DFT results

Q: What does DFT (r2SCAN) give for the (0001) surface of TaGe2 [P6222] (6.7 Å film)?
A: The density of states within about 0.2 eV of the Fermi level is 0.835 states/eV per atom.

Task: estimate the DFT (PBEsol) result for the Cu1 In2 Ni2 (10-10) surface [P-3m1] (14.3 Å film).
Answer: density of states within about 0.2 eV of the Fermi level 0.585 states/eV per atom